* LaPd4Sb2 [P42/mnm]: DFT-r2SCAN elastic shear modulus 38 GPa, E 103 GPa
* Ba6 Ge1 O8 [Fm-3m]: DFT-r2SCAN elastic shear modulus 40 GPa, E 102 GPa
* Co4Al5Si [C2/m]: DFT-r2SCAN elastic shear modulus 91 GPa, E 229 GPa
* WNiP [P-62m]: DFT-r2SCAN elastic shear modulus 93 GPa, E 250 GPa